Simulation summary

| Crystal | Symmetry | Theory | Zero-frequency electronic refractive index | Electronic dielectric constant | Optical constant n at 589 nm | Optical anisotropy Δn in the long-wavelength limit | Birefringence at 589 nm | Vd |
|---|---|---|---|---|---|---|---|---|
| FrMgVF6 | Imma, #74 | r2SCAN+U shifted to the HSE06 gap | 1.50 | 2.26 | 1.51 | 0.021 | 0.022 | 79 |